Simulation summary

Q: What does HSE give for Sc3PtNi2 in P4/mmm, No. 123?
A: The elastic modulus C33 is 208.2 GPa, the elastic modulus C44 is 49.38 GPa, the ν_VRH is 0.312, the longitudinal wave velocity of the polycrystalline aggregate is 5.061 km/s, the vt (polycrystal) is 2.643 km/s and the θD from the mean sound velocity is 346.5 K.

Q: What does r²SCAN give for FeIn2SnO6 in R3, No. 146 (remark: doubtful: the run may have ended in a false, metastable or unconverged electronic or spin state)?
A: The magnetic moment is 0.41 μB/atom.